First-principles data

compound  system  method  remark  result
adsorbed O atom on I-precovered Ru(0001), I precoverage 5.9 × 10¹⁴ cm⁻²  periodic surface cell of 1.02 square nanometres  rev-vdW-DF2  this method missed its lab check on clean surfaces  reaction energy of formation from gaseous H2O and gaseous H2 0.00 eV; ΔΔE_ads vs. clean surface (positive = weaker binding) 0.64 eV
adsorbed CH2OH on Mo(110)  -  r²SCAN+rVV10//rev-vdW-DF2  the same calculation in rev-vdW-DF2 missed its lab check  reaction energy to form it from the gases CH4, H2O and H2 0.46 eV